Compound	Space group	Case	Functional	Remark	Vertical PL energy, conduction band electron captured by the defect at q = -1 [eV]	Vertical optical ionization energy, electron to the conduction band, initial charge state -2 [eV]
monoclinic HfO2	P21/c	N on O's site next to N on O's site, on the O site with 4 Hf neighbours at a mean 2.20 Å and the O site with 4 Hf neighbours at a mean 2.20 Å, net spin 1 μB at charge -1 and 0 μB at charge -2, in a metastable form at charge -2	HISS	one charge is never the lowest (negative U); the pair isn't bound at some charges; such values missed their lab check	2.77	5.15